{"formula": "intermetallic Nb12CuPb3", "sg": "Fm-3", "xc": "r2SCAN meta-GGA", "mean atomic volume [Å^3/atom]": 19}